Task: estimate the DFT (PBEsol) result for a neutral vacant Hf site (site 2 of 2) in Hf2GeSiO8 [I-4] (24-site supercell).
Answer: highest spin magnetic moment among all atomic sites 0.684 Bohr magnetons

Task: estimate the DFT (PBE) result for a Cl-for-S substitution in pyrite-type CdS2 (6.25% Cl substitution).
Answer: highest spin magnetic moment among all atomic sites 0.649 Bohr magnetons

Task: estimate the DFT-LDA result for a neutral F interstitial defect in CuPt-ordered Ga0.5Al0.5As (pure-element reservoirs, 28-atom supercell) (remark: doubtful: it includes the strain energy of another functional's geometry).
Answer: ΔEf -2.83 eV

Q: What does DFT (PBE) give for an Au-for-Ru substitution in B2 RuAl (site fraction 1/16) (remark: doubtful)?
A: The DOS within ~0.4 eV of EF is 0.661 states/eV per atom.

Q: What does AM05 give for the (100) surface of SnSiGe2 [C2/m] (20.5 Å film, hydrogen-capped)?
A: The conduction band minimum below the vacuum level is 4.16 eV.

Task: estimate the DFT-LDA result for a sheet of Pt2Se3Te [P3m1] (2 layers) (remark: doubtful).
Answer: electron work function 5.40 eV

Task: estimate the LAK result for a neutral vacant Au site in ScAu3 [P6_3/mmc] (supercell size: 24 atoms, chemical potential limit: Au-rich) (remark: doubtful: it includes the strain energy of another functional's geometry).
Answer: ΔEf 0.30 eV

Task: estimate the PET-OMat-S (machine-learned potential) result for InAlPAs(11-20) surface [R3m] (d_slab = 12.2 Å).
Answer: γ_surf 0.50 J/m^2

Task: estimate the r2SCAN meta-GGA result for a Mn-for-Re substitution in Re2C [P6_3/mmc] (site fraction 1/16).
Answer: DOS within ~0.4 eV of EF 0.276 states/eV per atom

Task: estimate the PET-MAD-S 1.6 (machine-learned potential) result for the (0001) surface of omega-Zr [P6/mmm] (11.4 Å film).
Answer: γ_surf 2.29 J/m^2
As measured, Zr (α (hcp), P63/mmc) has a mean surface energy of 1.9 J/m².

Task: estimate the DFT (PBE) result for an As-for-Se substitution (site 4 of 10) in Cd8Zn3HgS2Se10 [P1] (site fraction 1/10).
Answer: substitutional energy 1.73 eV

Task: estimate the SCAN result for a neutral H interstitial defect in B2PAs [P-4m2] (pure-element reservoirs, 32-atom supercell) (remark: doubtful: it includes the strain energy of another functional's geometry).
Answer: ΔEf 2.29 eV